transition-state theory on r2SCAN+rVV10 gives the etch step (*O)2SiF2 + ClF3(g) → (*O)SiF3 + *OClF2 (ClF3 breaking the Si-O back bond) on SiO₂ (amorphous, F coverage 4.1 nm⁻²) (central Si with r(Si–F) = 1.56, 1.58 Å and r(Si–O) = 1.60, 1.61 Å before reaction, scissile bond 1.61 Å, A_cell = 1.45 nm²) (remark: this method missed its lab check on barriers; a lower path may exist; one patch of a glass that a learned potential made; one site of one small amorphous model; the surface is metastable, as it has a lower form) a common logarithm of the rate in s⁻¹ per empty site for crossing the barrier from the gas at 1 Torr and 25 °C of -6.6, a common logarithm of the rate in s⁻¹ per empty site for crossing the barrier from the gas at 1 Torr and 250 °C of -3.5, a common logarithm of the rate in s⁻¹ per empty site for crossing the barrier from the gas at 1 Torr and 600 °C of -1.7, a log₁₀[k(25 °C)/s⁻¹] for reaction from the adsorbed complex of -3.5, a log₁₀[k(250 °C)/s⁻¹] for reaction from the adsorbed complex of 3.0 and a log₁₀[k(600 °C)/s⁻¹] for reaction from the adsorbed complex of 6.5.
transition-state theory on r2SCAN+rVV10 predicts that the etch step (*Si)3Si(OH) + HCl(g) → (*Si)2SiCl(OH) + *SiH (HCl breaking the Si-Si back bond) on OH/Si(111) at 1 ML coverage (one OH on every topmost Si) (cell area 1.15 nm²) (remark: this method missed its lab check on barriers; a higher saddle may lie on the way; a lower path may exist; the saddle covers only a later part of the step) has a common logarithm of the rate in s⁻¹ per empty site for crossing the barrier from the gas at 1 Torr and 25 °C of -11.3, a common logarithm of the rate in s⁻¹ per empty site for crossing the barrier from the gas at 1 Torr and 250 °C of -5.4, a common logarithm of the rate in s⁻¹ per empty site for crossing the barrier from the gas at 1 Torr and 600 °C of -2.1, a log₁₀[k(25 °C)/s⁻¹] for reaction from the adsorbed complex of -10.2, a log₁₀[k(250 °C)/s⁻¹] for reaction from the adsorbed complex of -0.1 and a log₁₀[k(600 °C)/s⁻¹] for reaction from the adsorbed complex of 5.3.
transition-state theory on r2SCAN+rVV10 predicts that the reaction GaCH3(g) + H* → GaH(CH3)* (insertion in a surface bond) at a surface Ge atom next to Ge on H/Si(001)-(2×1) surface (cell area 2.36 nm²) (remark: not checked against measurements) has a log_10 r for barrier crossing from the gas phase (r in s⁻¹ per unoccupied site, p = 1 Torr, T = 400 °C) of 2.2, a log_10 r for barrier crossing from the gas phase (r in s⁻¹ per unoccupied site, p = 1 Torr, T = 600 °C) of 2.3, a log_10 r for barrier crossing from the gas phase (r in s⁻¹ per unoccupied site, p = 1 Torr, T = 800 °C) of 2.5, a log_10 r for barrier crossing from the gas phase (r in s⁻¹ per unoccupied site, p = 1 Torr, T = 1000 °C) of 2.6, a log10(kf/s⁻¹) at 400 °C starting from the adsorbed pre-reaction complex of 7.3 and a log10(kf/s⁻¹) at 600 °C starting from the adsorbed pre-reaction complex of 8.4.
transition-state theory on HSE06-D3(BJ)//r2SCAN+rVV10 gives the reaction Zn(C2H5)2(g) → ZnC2H5* + C2H5* (dissociative adsorption) at two atoms of one trimer (bare As and bare As) on clean GaAs (111)B substrate with the (2×2) surface structure (1.66 nm² supercell) (remark: r2SCAN+rVV10 missed its lab check on barriers) a lg(r/s⁻¹) per free surface site, gas → TS, 1 Torr, 400 °C of 0.1, a lg(r/s⁻¹) per free surface site, gas → TS, 1 Torr, 550 °C of 0.2, a lg(r/s⁻¹) per free surface site, gas → TS, 1 Torr, 700 °C of 0.3, a lg(k/s⁻¹), adsorbed state → TS, at 400 °C of 7.7, a lg(k/s⁻¹), adsorbed state → TS, at 550 °C of 8.5 and a lg(k/s⁻¹), adsorbed state → TS, at 700 °C of 9.1.
transition-state theory on r2SCAN+rVV10 predicts that the reaction SnH4(g) → SnH3* + H* (dissociative adsorption; SnH3 goes to the Ge atom and H to the Sn atom) at neighbouring atoms of two dimers in one row (bare Ge and bare Sn) on clean Ge(001) 2×1 (2.56 nm² supercell) (remark: this method missed its lab check on barriers; a barrierless path may exist; a lower path may exist; may be too high, as neighbouring dimers tilt alike at a saddle) has a lg(r/s⁻¹) per free surface site, gas → TS, 1 Torr, 300 °C of -0.1, a lg(r/s⁻¹) per free surface site, gas → TS, 1 Torr, 400 °C of 0.4, a lg(r/s⁻¹) per free surface site, gas → TS, 1 Torr, 500 °C of 0.7, a lg(k/s⁻¹), adsorbed state → TS, at 300 °C of 5.7, a lg(k/s⁻¹), adsorbed state → TS, at 400 °C of 6.7 and a lg(k/s⁻¹), adsorbed state → TS, at 500 °C of 7.5.
transition-state theory on r2SCAN+rVV10 predicts that the etch step (*N)3SiF + HCl(g) → (*N)2SiClF + *NH (HCl breaking the Si-N back bond) on β-Si₃N₄(10-10) with 4.5 × 10¹⁴ NH₂/cm² and 4.5 × 10¹⁴ NH/cm² (cell area 1.32 nm²) (remark: this method missed its lab check on barriers; a higher saddle may lie on the way) has a common logarithm of the rate in s⁻¹ per empty site for crossing the barrier from the gas at 1 Torr and 600 °C of -3.4.
transition-state theory on HSE06-D3(BJ)//r2SCAN+rVV10 predicts that the ligand transfer O* + PCl3 → O-PCl2* + Cl*, which hands Cl to a top Ti atom (originally bonded to 5 O) on clean TiO₂(110) (rutile) (1.15 nm² supercell) (remark: not checked against measurements; a higher saddle may lie on the way; a lower path may exist; a spin crossing wasn't calculated; its electronic state is in doubt; other bonds change too; sensitive to the slab's thickness; the saddle covers only a later part of the step) has a log10 of the pseudo-first-order rate constant in s⁻¹ per free site, from the gas at 1 Torr and 250 °C of 3.7 and a log10 of the pseudo-first-order rate constant in s⁻¹ per free site, from the gas at 1 Torr and 350 °C of 2.9.
transition-state theory on r2SCAN+rVV10 gives the reaction H(g) + CH3* → CH4(g) (abstraction by a radical) at a surface Si atom at a step's edge on 4H-SiC(000-1) with bilayer-height steps and H termination away from the reaction site (H adsorbed on a neighbouring Si atom, 2.62 nm² slab cell) (remark: this method missed its lab check on barriers) a lg(r/s⁻¹) per free surface site, gas → TS, 1 Torr, 1100 °C of 2.8, a lg(r/s⁻¹) per free surface site, gas → TS, 1 Torr, 1350 °C of 3.2 and a lg(r/s⁻¹) per free surface site, gas → TS, 1 Torr, 1600 °C of 3.6.
transition-state theory on RPBE//r2SCAN+rVV10 predicts that the etch step HBr(g) → Br (on 1 Al) + H (on 1 O), with the surface's O-Al and O-Al parted (HBr splitting its H-Br bond, starting over Al and O) on Al₂O₃ (amorphous, F coverage 7.2 nm⁻²) (cell area 1.11 nm²) (remark: not checked against measurements; a lower path may exist; a surface atom is also pulled from its site; one patch of a glass that a learned potential made; the surface is metastable, as it has a lower form) has a common logarithm of the rate in s⁻¹ per empty site for crossing the barrier from the gas at 1 Torr and 600 °C of 1.6, a log₁₀[k(25 °C)/s⁻¹] for reaction from the adsorbed complex of 5.9 and a log₁₀[k(250 °C)/s⁻¹] for reaction from the adsorbed complex of 9.0.
transition-state theory on rev-vdW-DF2//r2SCAN+rVV10 gives the etch step (*Ge)2(*GeH)Ge• + COF2(g) → (*Ge)2(*GeH)GeF + COF(g) (the dangling bond taking F from COF2) on Ge(100)-(2×1), with one H on each dimer atom (1.28 nm² cell) (remark: r2SCAN+rVV10 missed its lab check on barriers; semilocal DFT tends to lower or remove radicals' barriers) a common logarithm of the rate in s⁻¹ per empty site for crossing the barrier from the gas at 1 Torr and 25 °C of -11.7, a common logarithm of the rate in s⁻¹ per empty site for crossing the barrier from the gas at 1 Torr and 250 °C of -5.5, a common logarithm of the rate in s⁻¹ per empty site for crossing the barrier from the gas at 1 Torr and 600 °C of -1.9, a log₁₀[k(25 °C)/s⁻¹] for reaction from the adsorbed complex of -4.0 and a log₁₀[k(250 °C)/s⁻¹] for reaction from the adsorbed complex of 3.1.
transition-state theory on ωB97M-V//r2SCAN+rVV10 predicts that the reaction H2 → H* + H* (dissociative adsorption) on adsorbate-free InP(110) (1.47 nm² supercell) (remark: r2SCAN+rVV10 missed its lab check on barriers) has a lg(r/s⁻¹) per free surface site, gas → TS, 1 Torr, 100 °C of -16.8, a lg(r/s⁻¹) per free surface site, gas → TS, 1 Torr, 200 °C of -12.4, a lg(r/s⁻¹) per free surface site, gas → TS, 1 Torr, 300 °C of -9.5 and a lg(r/s⁻¹) per free surface site, gas → TS, 1 Torr, 400 °C of -7.5.
transition-state theory on r2SCAN+rVV10 gives the reaction SiH3CH3(g) → SiH2CH3* + H* (dissociative adsorption; SiH2CH3 goes to the P atom and H to the Ge atom) at the two atoms of one dimer (bare Ge and bare P) on clean Ge(001) 2×1 (2.56 nm² supercell) (remark: this method missed its lab check on barriers) a lg(r/s⁻¹) per free surface site, gas → TS, 1 Torr, 300 °C of 1.0, a lg(r/s⁻¹) per free surface site, gas → TS, 1 Torr, 400 °C of 1.1, a lg(r/s⁻¹) per free surface site, gas → TS, 1 Torr, 500 °C of 1.1, a lg(k/s⁻¹), adsorbed state → TS, at 300 °C of 8.5, a lg(k/s⁻¹), adsorbed state → TS, at 400 °C of 9.0 and a lg(k/s⁻¹), adsorbed state → TS, at 500 °C of 9.4.
transition-state theory on rev-vdW-DF2//r2SCAN+rVV10 gives the ligand transfer F* + SiBr(CH3)3 → Br* + SiF(CH3)3, which hands Br to a top La atom (originally bonded to 9 F) on LaF₃ (0001) (1.33 nm² supercell) (remark: r2SCAN+rVV10 missed its lab check on barriers) a log10 of the pseudo-first-order rate constant in s⁻¹ per free site, from the gas at 1 Torr and 150 °C of -4.6, a log10 of the pseudo-first-order rate constant in s⁻¹ per free site, from the gas at 1 Torr and 250 °C of -3.8, a log10 of the pseudo-first-order rate constant in s⁻¹ per free site, from the gas at 1 Torr and 350 °C of -3.2, a log10 of the rate coefficient in s⁻¹ for crossing the activation barrier from the adsorbed state, 150 °C of 2.2, a log10 of the rate coefficient in s⁻¹ for crossing the activation barrier from the adsorbed state, 250 °C of 3.9 and a log10 of the rate coefficient in s⁻¹ for crossing the activation barrier from the adsorbed state, 350 °C of 5.1.
transition-state theory on r2SCAN+rVV10 gives the etch step CH3F(g) → CH3 (on 1 As) + F (on 1 Ga) (CH3F breaking its C-F bond) on bare In0.5Ga0.5As(110) (1.46 nm² cell) (remark: not checked against measurements; the alloy is an ordered stand-in) a common logarithm of the rate in s⁻¹ per empty site for crossing the barrier from the gas at 1 Torr and 25 °C of -1.6, a common logarithm of the rate in s⁻¹ per empty site for crossing the barrier from the gas at 1 Torr and 250 °C of -0.2, a common logarithm of the rate in s⁻¹ per empty site for crossing the barrier from the gas at 1 Torr and 600 °C of 0.8, a log₁₀[k(25 °C)/s⁻¹] for reaction from the adsorbed complex of 0.2, a log₁₀[k(250 °C)/s⁻¹] for reaction from the adsorbed complex of 4.6 and a log₁₀[k(600 °C)/s⁻¹] for reaction from the adsorbed complex of 7.0.
transition-state theory on r2SCAN+rVV10 gives the etch step CH2F2(g) → CH2F (on 1 O and 1 Zn) + F (on 1 Zn), with the surface's Zn-O formed, and Zn-O parted (CH2F2 breaking its C-F bond) on bare wurtzite ZnO(10-10) (1.34 nm² cell) (remark: not checked against measurements) a common logarithm of the rate in s⁻¹ per empty site for crossing the barrier from the gas at 1 Torr and 250 °C of -5.9, a common logarithm of the rate in s⁻¹ per empty site for crossing the barrier from the gas at 1 Torr and 600 °C of -2.5, a log₁₀[k(25 °C)/s⁻¹] for reaction from the adsorbed complex of -11.9, a log₁₀[k(250 °C)/s⁻¹] for reaction from the adsorbed complex of -1.3 and a log₁₀[k(600 °C)/s⁻¹] for reaction from the adsorbed complex of 4.4.
transition-state theory on HSE06-D3(BJ)//r2SCAN+rVV10 with a CCSD(T) cluster correction predicts that the reaction NH2(g) + H* → NH3(g) (abstraction by a radical) at a surface C atom on hydrogen-covered diamond (001) with 2×1 periodicity (1.01 nm² supercell) (remark: r2SCAN+rVV10 missed its lab check on barriers) has a lg(r/s⁻¹) per free surface site, gas → TS, 1 Torr, 700 °C of 2.0, a lg(r/s⁻¹) per free surface site, gas → TS, 1 Torr, 900 °C of 2.4 and a lg(r/s⁻¹) per free surface site, gas → TS, 1 Torr, 1100 °C of 2.7.